Computed values

Crystal	Space group	System	Theory	Remark	Result
SnSSe monolayer on a GaSe monolayer in AbbA BcA stacking, with SnSSe ordered Se-Sn-S from the bottom	-	sites labeled bottom to top, uppercase for anions and lowercase for cations, strained to the same lattice parameter	HSE06 on r2SCAN+rVV10 geometries	not checked against measurements	valence band edge vs. the vacuum level above the top surface (at 0.21 of the way along Γ→K) -6.576 eV; layer-resolved VBM weight (layer 1, numbered bottom to top) 89 %; layer-resolved VBM weight (layer 2, numbered bottom to top) 11 %; CBM at M vs. vacuum (top surface) -5.206 eV; layer-projected weight of the conduction band minimum (CBM) on layer 1 from the bottom 3 %; layer-projected weight of the conduction band minimum (CBM) on layer 2 from the bottom 97 %
hafnium boride (HfB2)	P6/mmm, no. 191	one C atom captured by the Hf monovacancy, C (3 B neighbours), off-lattice host B, energy incl. vacancy formation, C delivered from CH4 with H2 released, μ_Hf = pure Hf	r2SCAN+rVV10 on rescaled r2SCAN geometries	not checked against measurements	heat of solution without zero-point correction 10.13 eV; energy of solution corrected for zero-point vibrations using r2SCAN frequencies 9.57 eV
surface reaction CH3CH(CH3)NCHCHNC(CH3)CH3(ads) + O(ads) → CH3CH(CH3)NCHCNC(CH3)CH3(ads) + OH(ads) on Ni(111)	-	-	harmonic transition-state theory on rev-vdW-DF2	this method missed its lab check on barriers	log10(k_f/s⁻¹) at 200 °C, per site at unit coverages 4.1; log10(k_f/s⁻¹) at 300 °C, per site at unit coverages 5.8; log10(k_f/s⁻¹) at 400 °C, per site at unit coverages 6.9; log10 of the site-normalized backward rate constant in s⁻¹ at unit coverages, 300 °C 5.0
zinc-blende AlP	F-43m, no. 216	tantalum substitutional on aluminum, 1E20 defects/cc, defect charge +2, free-carrier scattering off	PBEsol (partly with r2SCAN force constants) + T-matrix and Boltzmann transport	the same calculation in r2SCAN missed its lab check on dopants that give free carriers; the defect's scattering is probably a little low; from a small supercell, whose images affect the defect strongly	lattice contribution to the thermal conductivity at 200 K 36.0 W/mK; lattice contribution to the thermal conductivity at 400 K 22.4 W/mK; lattice contribution to the thermal conductivity at 600 K 16.5 W/mK
amorphous InGaZnO_x (In/Ga/Zn molar ratio 2/1/3)	-	Zn atom (bonded to 4 O at 1.99 to 2.06 Å), sample 5, generated by quenching, no defect introduced	r2SCAN with semicore states	such values missed their lab check; a learned potential made the glass	⁶⁷Zn NQCC (C_Q) 5.0 MHz
amorphous HfO2 on amorphous InGa3Zn2O8	-	O atom (bonded to 1 Ga at 1.96 Å, 1 Hf at 2.02 Å and 2 Zn at 2.11 to 2.14 Å; 5.0 Å from the defect's centre; 0.3 Å into the amorphous InGa3Zn2O8 from the interface) at an O vacancy (charge +2; 1.1 Å into the amorphous HfO2 from the interface) in a stack	r2SCAN ΔSCF on HSE06 geometries	atoms' shifts narrowly missed their lab check; one small model of the interface; includes a wider rearrangement of the stack	ΔBE (O 1s, same atom, with defect minus without) 1.54 eV
hydroxylated anatase TiO2 (001) facet with 4.7 singly coordinated OH groups per nm²	-	C atom (bonded to H, 2 C and Hf; one of 5 alike) of intact adsorbed HfCp(NMe2)3, adsorbed at an areal density of 0.78/nm²	r2SCAN ΔSCF on r2SCAN+rVV10 geometries	not checked against measurements; the real surface's full reconstruction is left out; at best metastable, as a reacted form is lower	C 1s XPS chemical shift vs. C bonded to H, 2 C and Hf in the free HfCp(NMe2)3 molecule 0.28 eV; initial-state part of the C 1s shift (relative to C bonded to H, 2 C and Hf in gaseous HfCp(NMe2)3) 1.16 eV; ΔE_FS, final-state contribution to the C 1s BE shift relative to C bonded to H, 2 C and Hf in gaseous CpHf(NMe2)3 -0.88 eV
Al(N(CH3)2)3 adsorbed on Al/Ni-terminated NiAl(110) precovered with 2.4 dmap per nm²	-	1.64 nm² cell, dmap: 1-dimethylamino-2-propoxide	RPBE//rev-vdW-DF2	the same calculation in rev-vdW-DF2 missed its lab check on clean surfaces; the surface itself rearranges; the layer rearranges into a higher form than its reference, and a lower one may exist; the layer has a lower arrangement that the search missed	binding energy to the surface (negative if bound) 1.47 eV; adsorption energy difference from the bare surface (positive if weaker) 2.22 eV
the aqueous oxidation of the Si-C bond of SiF3-CH2SiH3 (a cluster model of SiC or SiCO) by HO2⁻	-	3 further explicit waters, etchant at 1 mol/L, multistep oxidation	ωB97M-V/SMD//B3LYP-D4	this method missed its lab check; probably too high, as this functional overestimates saddles with a long O-O bond	electronic energy of the third transition state relative to the separated reactants (C-O forms, Si-C breaks, O-O breaks and H transfer) 10.4 kJ/mol
a shorted capacitor of polar (Pca21) Hf0.5Zr0.5O2 (111) between Ir(111) electrodes	-	6 cation planes thick, ordered alloy, fcc Ir strained to fit the film, abrupt single-domain model, polarization counted from cubic fluorite, with 1/2 H added for each outermost cation at its top interface, polarized away from the top interface	PBEsol on r2SCAN+rVV10 geometries	not checked against measurements	ΔΦ_Bn (top interface, vs. stoichiometric interface) 0.03 eV
thermal ALD of Ru on Ru(10-15) from Ru(C6H6)(chd), then O2	-	doses: 10 Pa for 2 s then 100 Pa for 10 s, with 5 s purges, chd: 1,3-cyclohexadiene	a mean-field microkinetic model on RPBE//rev-vdW-DF2 (worse than guessing on published processes)	this model missed its lab check; every site acts as a step edge in the model; the precursor already loosens a ligand as it lands; the model has no sink for the precursor's carbon, so any that stays limits growth; saturation is unsure, as dense layers rebuild the surface; self-limited growth	net Ru loading per cycle at T = 200 °C 7.9 atoms/nm²
CuAu-I ordered InGaAs2	-	beryllium substitutional on gallium, In and Ga in alternate (001) planes (the real alloy is mostly random), charge -1, D2d symmetry, atom: the defect's Be, with 4 As as neighbours	r2SCAN meta-GGA	-	on-site force constant along the stiffest axis (all other atoms fixed) 5.70 eV/Å²; second-largest eigenvalue of the single-atom Hessian (all other atoms frozen) 5.69 eV/Å²; on-site force constant along the softest direction (all other atoms fixed) 5.58 eV/Å²
rock salt Al0.75Sc0.25N with C on 4.17% of the anion sites and O on 4.17% of the anion sites	-	fully relaxed, single Al36Sc12C2N44O2 SQS	DFT-LDA	not checked against measurements	a 4.146 Å
pristine GaAs (110) facet	-	surface As atom (bonded to 3 Ga, and to C of the adsorbate; 0.4 Å below the adsorbate-free surface's top heavy atom) beside intact adsorbed hexafluoroacetylacetone (enol), adsorbed at an areal density of 0.74/nm²	PBEsol ΔSCF on r2SCAN+rVV10 geometries	its lab check passed, but had no case like this; its calibration, in a metal, may not carry over	binding energy E_b of the arsenic 3d5/2 level with respect to the vacuum level of the surface without adsorbates (calibrated to one measured line) 46.25 eV
SnSSe (S-Sn-Se upward) on ZrS2, AbC AcB stacked heterobilayer	-	sites labeled bottom to top, uppercase for anions and lowercase for cations, strained to the same lattice parameter	HSE06 on r2SCAN+rVV10 geometries	not checked against measurements	calculated band gap 1.7 eV
clean Mo(110) surface	-	loss peak (mostly the C-H stretch of CH3 bonded to N; the lower in wavenumber of 2 such) in the infrared difference spectrum (after less before, reacting groups only, field normal to the surface, 20 cm-1 line width) of the step NMe2* → NMe* + CH3* (earlier: NMe2 is adsorbed alone), computational cell 1.1 nm² in area	r2SCAN+rVV10	not checked against measurements; the product may have lower forms	decrease in IR intensity per cell (single-line equivalent, matched by peak height) 12 km/mol